Relaxed structures from a DFT study of Re at the coincidence interface of Mo(110) with N-terminated wurtzite AlN(000-1)

They can include metastable forms and reference structures, such as a clean host or a free molecule. Learned potentials proposed many of the starting structures, and made any amorphous part.

A slab (Al40Mo72N40Re, net moment 1.5 μB), relaxed in r2SCAN with the first 32 atoms held:
153
Lattice="-2.7286 7.7175 0 -10.9142 0 0 0 0 34.56" pbc="T T F"
N -8.164 2.907 13.831
N -2.707 2.907 13.831
N -10.884 4.419 13.782
N -5.427 4.419 13.782
N -8.126 5.993 13.817
N -2.669 5.993 13.817
N -10.852 7.528 13.809
N -5.396 7.528 13.809
N -10.875 1.337 13.861
N -5.418 1.337 13.861
Al -9.093 4.477 14.441
Al -3.636 4.477 14.441
Al -11.752 5.965 14.443
Al -6.295 5.965 14.443
Al -9.059 1.349 14.467
Al -3.602 1.349 14.467
Al -11.819 2.879 14.457
Al -6.362 2.879 14.457
Al -9.062 7.506 14.5
Al -3.604 7.506 14.5
Mo -10.664 1.088 16.959
Mo -5.207 1.088 16.959
Mo -9.786 6.134 17.048
Mo -4.329 6.134 17.048
Mo -7.94 1.014 17.072
Mo -2.483 1.014 17.072
Mo -8.805 3.602 17.067
Mo -3.348 3.602 17.067
Mo -11.526 3.683 17.09
Mo -6.069 3.683 17.09
Mo -12.526 6.201 17.091
Mo -7.07 6.201 17.091
Re -12.71 7.539 5.558
N -9.128 1.29 6.184
N -11.85 6.082 6.201
N -3.512 7.54 6.213
N -3.579 1.344 6.521
N -11.855 2.988 6.478
N -9.096 4.437 6.497
N -3.665 4.408 6.481
N -9.005 7.508 6.471
N -6.367 2.834 6.556
N -6.316 5.943 6.603
Al -5.377 1.321 6.871
Al -2.726 2.905 6.869
Al -8.122 2.99 6.894
Al -5.407 4.335 6.928
Al -10.842 4.407 6.883
Al -8.188 5.959 6.9
Al -5.473 7.555 6.918
Al -11.035 1.575 7.088
Al -2.829 5.787 7.106
Al -10.627 7.568 7.078
N -8.186 2.849 8.841
N -10.902 4.495 8.85
N -5.358 7.502 8.842
N -5.401 1.342 8.896
N -10.873 1.356 8.897
N -2.688 2.902 8.908
N -5.433 4.43 8.904
N -8.113 5.975 8.884
N -2.679 6.003 8.913
N -10.889 7.537 8.893
Al -3.601 1.353 9.372
Al -11.826 2.946 9.424
Al -6.353 2.865 9.374
Al -9.069 4.442 9.356
Al -3.635 4.404 9.433
Al -6.327 5.972 9.424
Al -9.016 7.523 9.416
Al -9.072 1.361 9.48
Al -11.79 5.992 9.476
Al -3.61 7.533 9.483
N -3.612 1.344 11.34
N -11.799 2.891 11.349
N -6.362 2.879 11.336
N -9.075 4.438 11.313
N -6.336 5.992 11.343
N -9.073 7.521 11.338
N -9.082 1.35 11.372
N -3.617 4.449 11.351
N -11.8 5.992 11.36
N -3.607 7.534 11.363
Al -5.42 1.345 11.887
Al -10.883 1.355 11.933
Al -8.156 2.909 11.903
Al -2.704 2.895 11.891
Al -10.873 4.434 11.886
Al -5.436 4.427 11.874
Al -8.145 5.982 11.884
Al -2.692 5.984 11.917
Al -10.861 7.53 11.915
Al -5.421 7.53 11.908
Mo -9.752 2.329 19.232
Mo -7.005 2.326 19.227
Mo -4.295 2.329 19.232
Mo -1.548 2.326 19.227
Mo -7.94 4.907 19.247
Mo -2.483 4.907 19.247
Mo -11.582 7.488 19.215
Mo -8.84 7.492 19.232
Mo -6.126 7.488 19.215
Mo -3.383 7.492 19.232
Mo -10.651 4.918 19.255
Mo -5.194 4.918 19.255
Mo -10.659 1.049 21.461
Mo -5.201 1.049 21.461
Mo -7.931 1.052 21.461
Mo -2.474 1.052 21.461
Mo -11.569 3.624 21.467
Mo -8.837 3.618 21.465
Mo -6.112 3.624 21.467
Mo -3.38 3.618 21.465
Mo -12.481 6.197 21.468
Mo -9.754 6.201 21.463
Mo -7.024 6.197 21.468
Mo -4.297 6.201 21.463
Mo -9.749 2.339 23.698
Mo -7.021 2.336 23.695
Mo -4.292 2.338 23.698
Mo -1.564 2.336 23.695
Mo -10.66 4.907 23.699
Mo -7.932 4.913 23.697
Mo -5.202 4.907 23.699
Mo -2.475 4.913 23.697
Mo -11.569 7.483 23.697
Mo -8.842 7.483 23.697
Mo -6.112 7.483 23.697
Mo -3.385 7.483 23.697
Mo -10.66 1.051 25.939
Mo -7.931 1.051 25.94
Mo -5.203 1.051 25.939
Mo -2.474 1.051 25.94
Mo -11.57 3.625 25.939
Mo -8.84 3.622 25.939
Mo -6.113 3.625 25.939
Mo -3.383 3.622 25.939
Mo -12.48 6.196 25.938
Mo -9.75 6.197 25.939
Mo -7.022 6.196 25.938
Mo -4.293 6.197 25.939
Mo -9.751 2.34 28.064
Mo -7.021 2.338 28.064
Mo -4.294 2.34 28.064
Mo -1.564 2.338 28.064
Mo -10.659 4.909 28.063
Mo -7.931 4.911 28.064
Mo -5.202 4.909 28.063
Mo -2.474 4.911 28.064
Mo -11.57 7.483 28.063
Mo -8.84 7.481 28.063
Mo -6.113 7.483 28.063
Mo -3.383 7.481 28.063
